First-principles data

compound, case, method, remark, "core-level Zr 3d5/2 binding energy (from the vacuum level of the adsorbate-free surface, calibrated to one measured line) [eV]"
"hydroxylated monoclinic ZrO2(-111), with 4.5 bridging OH per nm²", "surface Zr atom (bonded to 6 O, and to Cl of the adsorbate; 1.7 Å below the adsorbate-free surface's top heavy atom) beside reacted HCl (split into Cl (on Zr) and H (on O)), coverage 0.75 per nm²", PBEsol ΔSCF on r2SCAN+rVV10 geometries, "its lab check passed, but had no case like this; its calibration, in a metal, may not carry over; other products may be lower; less sure for a transition metal in a compound", 185.90
α-cristobalite SiO2(101) with 4.9 single silanols per nm², "Zr atom (in Cl3H2HfO3Zr; bonded to 3 O, and to 2 O of the surface) of the adsorbed product of the step Zr-O-H* + HfCl4 → Zr-O-HfCl3* + HCl (earlier: ZrCl4 binds at O-H and loses Cl as HCl, then H2O replaces the grafted group's Cl with OH, releasing HCl (three times)), coverage 0.61 per nm²", HSE06 ΔSCF on r2SCAN+rVV10 geometries, "its lab check passed, but had no case like this; its calibration, in a metal, may not carry over; the product may have lower forms; less sure for a transition metal in a compound", 188.55